hcp Ru (10-11)[1-210] symmetric tilt grain boundary containing In, 0.66 nm² per solute atom | r2SCAN meta-GGA (remark: only its sign was checked against measurements) | effect of solute on work of separation, per solute atom, Rice-Wang (positive = cohesion-enhancing, negative = embrittling), ground-state solute site on either fracture surface: -2.29 eV | Δ(2γ_int), solute at its most stable site on either fracture surface: -0.56 J/m2